## t-tellurium, Al interstitial
r2SCAN+rVV10 results
Bader charge of the Al atom (defect charge -1): 1.94 e